Computed values

crystal  symmetry  method  remark  mixing enthalpy with respect to Cmcm WAs and Cmcm TaAs [meV per atom]
TaW5As6  Amm2  DFT-HSE06  doubtful: it includes the strain energy of another functional's geometry  11.54